HISS run on Fe3Al (Fm-3m) (remark: doubtful: the cells may be in different spin or electronic states, so their differences needn't come from the stated change) finished: magnetic moment = 2.19 μB/atom [measured: saturation moment per atom = 1.3 μB]
DFT-r2SCAN run on BaCdGa2Pt (I-4m2) finished: formation energy from the elements = -0.55 eV/atom
PET-OMat-S (machine-learned potential) run on NbWAl10 (P312) finished: modulus of rigidity (Hill average) = 91.01 GPa, polycrystalline Young's modulus (Hill) = 214.0 GPa, elastic modulus C11 = 212.1 GPa, elastic modulus C12 = 46.00 GPa, elastic modulus C13 = 60.81 GPa, elastic modulus C33 = 233.0 GPa
SCAN run on Mn2B (I4/mcm), at 4 GPa finished: D(E) averaged from about 0.2 eV below to about 0.2 eV above E_F = 0.763 states/eV per atom
MACE-MPA-0 (machine-learned potential) run on CoGeMn2 (P4/mmm) finished: frequency of the lowest Γ-point optical mode (negative values denote imaginary frequencies) = 143.8 1/cm
DFT-r2SCAN run on Al2Mn2NiTi2V (P-4m2) finished: D(E) averaged from about 0.2 eV below to about 0.2 eV above E_F = 0.575 states/eV per atom, degree of spin polarisation around E_F = 9.51 %, largest atomic spin magnetic moment = 3.366 μ_B
DFT-r2SCAN run on CuPd5Ti2 (I4/mmm) finished: D(E) averaged from about 0.2 eV below to about 0.2 eV above E_F = 0.692 states/eV per atom, degree of spin polarisation around E_F = 83.43 %, largest atomic spin magnetic moment = 0.521 μ_B
vdW-DF2 run on C20H16Br2 (P-1), P = 1.5 GPa finished: calculated VBM–CBM gap = 3.10 eV